Simulation summary

Compound	Case	Method	Remark	Mean ICOHP for H-Ge pairs where the added H binds to 1 Ge [eV]	Mean H-Ge bond order (ICOBI) for added H bonded to 1 Ge
HF-adsorbed Ge(100) (θ = 4.7 HF/nm², clean starting surface: p(2×2), buckled dimers)	A = 1.28 nm² per surface cell	r²SCAN+rVV10	a rebuilt layer, which a real surface needn't reach; from a provisional projection	-6.21	0.93